Simulation summary

At the HSE06 level, RaAlInTe4 in I222 (+2.4% uniaxial strain along [100]) shows a lowest optical phonon at the zone centre (negative if imaginary) of 26.00 cm⁻¹.

At the r2SCAN level, ordered CaRu2GeAs0.5P0.5 in Amm2 shows a density of states within about 0.4 eV of the Fermi level of 0.437 states/eV per atom, a highest zone-centre vibration of the computed cell of 380.4 cm⁻¹ and an energy of mixing from CaRu2GeAs and CaRu2GeP in the I4mm structure of 0.038 meV/atom.

At the r2SCAN level, Cu2Si in Immm (remark: without LO-TO splitting) shows a highest zone-center phonon frequency of 288 cm⁻¹.

According to r2SCAN, Ru3Co2Al5 in P2/m has a density of states within about 0.2 eV of the Fermi level of 0.602 states/eV per atom.

At the LAK level, Ru2ZnAl3 in Cmmm (on the lattice of Ru2AuAl3) shows a density of states within about 0.2 eV of the Fermi level of 0.339 states/eV per atom.

According to r2SCAN, BeCuGaS3 in Cm has a mean electron effective mass of 0.27 electron masses.

At the r2SCAN+SOC level, Ta2Ti2CN in P3m1 shows a density of states within about 0.2 eV of the Fermi level of 0.603 states/eV per atom.

At the PET-OMAD-S (machine-learned potential) level, CuInPbTe3Se in P1 (on the lattice of CuInSnTe3Se) shows a lowest optical phonon at the zone centre (negative if imaginary) of 36.71 cm⁻¹.

At the PET-MAD-S 1.6 (machine-learned potential) level, AuCoSe2 in P63/mmc shows a bulk modulus of 91 GPa.

At the r2SCAN level, Cd4HgSeTe4 in Imm2 shows a hole mass (harmonic mean over directions) of 0.186 m_e.

According to PBEsol, Rh7Sn in Fm-3m has a resistivity at 300 K of 9 μΩ cm.

According to BEEF-vdW, MgNiCuSn in F-43m has an elastic constant C44 of 64.14 GPa, a Poisson's ratio (Hill average) of 0.327, a longitudinal speed of sound in a polycrystal of 4.448 km/s, a transverse speed of sound in a polycrystal of 2.256 km/s and an elastic Debye temperature of 300.4 K.